Simulation summary

We ran HSE06+SOC on the junction between GaN and InxAl1−xN (x = 0.25) on GaN(10−10) and found that its calculated bandgap of the first layer is 3.22 eV.